Calculations on monoclinic Hf$_3$ScN$_5$ (Cm) (spin-paired calculation) with DFT (r2SCAN) yield a ΔH$_f$ of -1.93 eV atom⁻¹.
Calculations on hexagonal Mn$_3$VHf$_2$ (P6$_3$/mmc) with DFT (r2SCAN) yield a ΔH$_f$ of -0.18 eV atom⁻¹.
Calculations on monoclinic CoBTe$_3$ (C2/m) with r2SCAN+rVV10 yield a ΔH$_f$ of -0.04 eV atom⁻¹.
With r2SCAN+rVV10, we obtain for orthorhombic Co$_2$LaAs$_3$ (Pbcm) a ΔH$_f$ of -0.67 eV atom⁻¹.
With r2SCAN+rVV10, we obtain for NaCl-type SnSb a ΔH$_f$ of -0.01 eV atom⁻¹.
Calculations on wurtzite HgS (P63mc) with r2SCAN+rVV10 yield a ΔH$_f$ of -0.20 eV atom⁻¹. As measured, HgS (cinnabar, P3121) has a formation enthalpy of -13.9 kcal/mol (red form).
With r2SCAN+rVV10, we obtain for trigonal Cu$_5$TeS$_4$ (P-3m1) a ΔH$_f$ of -0.24 eV atom⁻¹.
Calculations on tetragonal Fe$_2$MnCr$_4$ (I4/mmm) with DFT (r2SCAN) yield a ΔH$_f$ of 0.26 eV atom⁻¹.